Computed values

At the r²SCAN level, AuAgMgSc (F-43m) shows a D(E_F) with spin-orbit interaction of 0.53 per eV per atom.